Cu4Cd2Sn2Te7S in Cm by PBE+D3 (remark: doubtful: it includes the strain energy of another functional's geometry) => energy of mixing from Cu2CdSnTe4 and Cu2CdSnS4 in the I-42m structure 11.30 meV/atom
Cu2CdSnTeS3 in Cm, #8 by PBEsol => energy of mixing from Cu2CdSnTe4 and Cu2CdSnS4 in the I-42m structure 24.70 meV/atom